First-principles data

We ran r2SCAN+U on rhombohedral SnIn₂CoO₆ (R3) and found that its Bader partial charge averaged over Co sites is 1.42 e, its Bader partial charge averaged over In sites is 1.96 e, its Bader partial charge averaged over Sn sites is 2.52 e and its Bader partial charge averaged over O sites is -1.31 e.
When SrAuZn2In (Imm2) is calculated with DFT-r2SCAN, the Bader partial charge averaged over Sr sites is 1.42 e, the Bader partial charge averaged over Au sites is -1.20 e, the Bader partial charge averaged over Zn sites is -0.15 e and the Bader partial charge averaged over In sites is 0.07 e.
When tetragonal SnCa₂Sb₄ (P4̄m2) is calculated with r2SCAN+rVV10, the Bader partial charge averaged over Ca sites is 1.40 e, the Bader partial charge averaged over Sn sites is 0.23 e and the Bader partial charge averaged over Sb sites is -0.76 e.
We ran DFT-r2SCAN on tetragonal Sn₄AgPt₃La₂ (P4̄m2) and found that its Bader partial charge averaged over La sites is 1.62 e, its Bader partial charge averaged over Pt sites is -1.42 e, its Bader partial charge averaged over Ag sites is -0.42 e and its Bader partial charge averaged over Sn sites is 0.36 e.
When rhombohedral Bi₂Sn₄P (R3̄m) is calculated with r2SCAN+rVV10, the Bader partial charge averaged over Sn sites is 0.36 e, the Bader partial charge averaged over Bi sites is -0.26 e and the Bader partial charge averaged over P sites is -0.93 e.
When rhombohedral Au₂AgRhBa₆ (R3) is calculated with DFT-r2SCAN, the Bader partial charge averaged over Ba sites is 1.01 e, the Bader partial charge averaged over Rh sites is -1.89 e, the Bader partial charge averaged over Ag sites is -1.22 e and the Bader partial charge averaged over Au sites is -1.47 e.
When orthorhombic BeLaRbSe₃ (Cmcm) is calculated with r2SCAN+rVV10, the Bader partial charge averaged over Rb sites is 0.82 e, the Bader partial charge averaged over La sites is 1.85 e, the Bader partial charge averaged over Be sites is 1.61 e and the Bader partial charge averaged over Se sites is -1.42 e.
When Rb3Ba2UO6 (C2/m) is calculated with r2SCAN+U, the Bader partial charge averaged over Rb sites is 0.81 e, the Bader partial charge averaged over Ba sites is 1.52 e, the Bader partial charge averaged over U sites is 2.72 e and the Bader partial charge averaged over O sites is -1.36 e.
When tetragonal AgY₂La₂ (I4/mmm) is calculated with DFT-r2SCAN, the Bader partial charge averaged over La sites is -0.01 e, the Bader partial charge averaged over Y sites is 0.96 e and the Bader partial charge averaged over Ag sites is -1.80 e.
We ran DFT-r2SCAN on orthorhombic NiVZr (Amm2) and found that its Bader partial charge averaged over Zr sites is 1.21 e, its Bader partial charge averaged over V sites is -0.02 e and its Bader partial charge averaged over Ni sites is -1.20 e.
We ran DFT-r2SCAN on hexagonal Ga₅CoZr₃ (P6̄2m) and found that its Bader partial charge averaged over Zr sites is 1.42 e, its Bader partial charge averaged over Co sites is -0.92 e and its Bader partial charge averaged over Ga sites is -0.67 e.
We ran r2SCAN+rVV10 on triclinic C₁₆H₁₀N₄ (P1̄) and found that its Bader partial charge averaged over C sites is 0.25 e, its Bader partial charge averaged over H sites is 0.14 e and its Bader partial charge averaged over N sites is -1.35 e.